## MoI2F6 [Cmmm]
r2SCAN, from the optical spectrum results
plasma energy of the free electrons: 4.11 eV

## Ti4AlN5 [P3m1], no spin
r2SCAN results
density: 4.84 g/cm³
cohesive energy: 6.42 eV/atom
states at Fermi level: 0.31 per eV per atom